Calculated properties

[HSE06+D3] orthorhombic trichloramine (NCl3) [Cmc2_1]: magnetic moment = 0.00 μB/atom